Computed values

* V_O–H complex near the a-Al2O3/a-InGaZnO4 interface, d_int = 2.0 Å (in a-Al2O3, from interface #1): r²SCAN (remark: one site in one model; the defect moves or rebonds away from this site; a lower structure may be missing; the passivant doesn't stay bonded at the defect; includes a wider rearrangement of the stack; its depth differs with its charge; not checked against measurements) binding energy (positive if bound) relative to a free H atom (Fermi level at the VBM of amorphous InGaZnO4) 4.64 eV, binding energy (positive if bound) relative to a free H atom (Fermi level at mid-gap of amorphous InGaZnO4) 3.89 eV, binding energy (positive if bound) relative to a free H atom (Fermi level at the CBM of amorphous InGaZnO4) 3.13 eV
* Ti on Ga's site with added H near the interface of amorphous Al2O3 on β-Ga2O3(-201), 2.3 Å into the β-Ga2O3 from interface 1: r²SCAN (remark: one site in one model; its depth differs with its charge; not checked against measurements) binding energy (positive if bound) relative to a free H atom (charge +1 before and after) 1.54 eV, binding energy (positive if bound) relative to a free H atom (charge 0 before and after) 1.08 eV, binding energy (positive if bound) relative to a free H atom (Fermi level at the VBM of β-Ga2O3) 4.39 eV, binding energy (positive if bound) relative to a free H atom (Fermi level at mid-gap of β-Ga2O3) 2.88 eV, binding energy (positive if bound) relative to a free H atom (Fermi level at the CBM of β-Ga2O3) 1.54 eV
* B_Si–H complex near the Si(001)/SiO2 interface, Si side of interface 1, d = 7.8 Å: r²SCAN (remark: one site in one model; not checked against measurements) binding energy (positive if bound) relative to a free H atom (charge -1 before and after) 1.17 eV, binding energy (positive if bound) relative to a free H atom (Fermi level at the VBM of Si) 2.19 eV, binding energy (positive if bound) relative to a free H atom (Fermi level at mid-gap of Si) 1.81 eV, binding energy (positive if bound) relative to a free H atom (Fermi level at the CBM of Si) 1.44 eV
* C_O+H near the a-SiO2/a-InGaZnO4 interface (model 2), d_int = 3.4 Å (in a-InGaZnO4, from interface #2): HISS (remark: one site in one model; not checked against measurements) binding energy (positive if bound) relative to a free H atom (charge -1 before and after) 4.14 eV, binding energy (positive if bound) relative to a free H atom (Fermi level at the CBM of amorphous InGaZnO4) 3.88 eV
* Si on Ga's site with added H near the interface of Si3N4 on the polar faces of GaN, 0.8 Å inside GaN from interface 1, Si3N4/GaN on the (0001) Ga face: HSE (remark: one site in one model; not checked against measurements) binding energy (positive if bound) relative to a free H atom (charge +1 before and after) 0.84 eV, binding energy (positive if bound) relative to a free H atom (charge 0 before and after) 2.94 eV, binding energy (positive if bound) relative to a free H atom (Fermi level at the CBM of GaN) 2.53 eV
* H-decorated V_N near the interface between SiO2 and the polar GaN surfaces, 5.9 Å inside GaN from interface 2, SiO2/GaN on the (000-1) N face: r²SCAN (remark: one site in one model; not checked against measurements) binding energy (positive if bound) relative to a free H atom (charge +1 before and after) 1.39 eV, binding energy (positive if bound) relative to a free H atom (charge 0 before and after) 2.33 eV, binding energy (positive if bound) relative to a free H atom (Fermi level at the CBM of GaN) 2.32 eV
* defect complex of N_O and H near the interface of amorphous HfO2 on amorphous In2O3, d_int = 5.5 Å (in a-In2O3, from interface #1): HISS (remark: one site in one model; includes a wider rearrangement of the stack; an unsure charge correction; the passivant doesn't stay bonded at the defect; not checked against measurements) binding energy (positive if bound) relative to a free H atom (charge +4 before and after) 2.22 eV, binding energy (positive if bound) relative to a free H atom (Fermi level at the VBM of amorphous In2O3) 6.54 eV, binding energy (positive if bound) relative to a free H atom (Fermi level at mid-gap of amorphous In2O3) 5.06 eV, binding energy (positive if bound) relative to a free H atom (Fermi level at the CBM of amorphous In2O3) 3.58 eV
* H-decorated V_N near the interface between HfO2 and GaN(0001), 1.5 Å inside GaN from interface 1, HfO2/GaN on the (0001) Ga face: HISS (remark: one site in one model; the defect moves or rebonds away from this site; includes a wider rearrangement of the stack; its depth differs with its charge; not checked against measurements) binding energy (positive if bound) relative to a free H atom (Fermi level at the CBM of GaN) 1.97 eV
* V_O–H complex near the Al2O3/4H-SiC(0001) interface, 0.8 Å into the amorphous Al2O3 from interface 1, the Si face (0001) of 4H-SiC against Al2O3: r²SCAN (remark: one site in one model; includes a wider rearrangement of the stack; not checked against measurements) binding energy (positive if bound) relative to a free H atom (charge 0 before and after) 1.69 eV, binding energy (positive if bound) relative to a free H atom (charge -1 before and after) 3.91 eV, binding energy (positive if bound) relative to a free H atom (Fermi level at mid-gap of 4H-SiC) 3.26 eV, binding energy (positive if bound) relative to a free H atom (Fermi level at the CBM of 4H-SiC) 2.27 eV
* defect complex of C_O and H near the interface of amorphous HfO2 on amorphous In3GaZn2O8, d_int = 0.5 Å (in a-In3GaZn2O8, from interface #1): HSE (remark: one site in one model; includes a wider rearrangement of the stack; the passivant doesn't stay bonded at the defect; not checked against measurements) binding energy (positive if bound) relative to a free H atom (charge +4 before and after) 2.18 eV, binding energy (positive if bound) relative to a free H atom (charge +3 before and after) 3.32 eV